- CsHS<sub>2</sub>O<sub>7</sub> [No. 2], nitrogen replacing oxygen (site 7 of 7), 1 of 28 replaced: LDA (remark: doubtful: it includes the strain energy of another functional's geometry) substitutional energy 3.8 eV
- WSnS<sub>2</sub>Te<sub>2</sub> [No. 1], selenium replacing sulfur (site 1 of 4), 1 of 8 replaced: HSE06+D3(BJ) substitutional energy 0.4 eV